At the r2SCAN meta-GGA level, iron monoaluminide (#74) (+2% biaxial strain in the (001) plane) shows a lowest optical phonon frequency at Γ (imaginary shown as negative) of 101.0 1/cm.
At the PET-MAD-S 1.6 (machine-learned potential) level, Ba2GaNbO6 (#225) shows an average volume per atom of 13.1 Å³ per atom.
At the r²SCAN+rVV10 level, PtSe6Br2 (#2) shows an electron effective mass of 0.92 m_e.
At the DFT (PBEsol) level, Au2Ag3 (#166) (remark: without LO-TO splitting) shows a highest-frequency Γ mode without LO–TO splitting of 167 1/cm.